Simulation summary

monoclinic Mo2ZrO8 (C2/c), Ta on the Mo site, 1 in 8; r2SCAN; computed largest energy gap near the Fermi level: 2.128 eV; computed occupied-unoccupied gap: 1.117 eV
VMg3O4 (Pm-3m), neutral O monovacancy (next to 6 Mg), 32-atom cell; HSE06; computed largest energy gap near the Fermi level: 3.239 eV; computed occupied-unoccupied gap: 3.239 eV; total magnetic moment per cell: 0.000 μB; largest single-site spin moment (m_max): 2.604 μB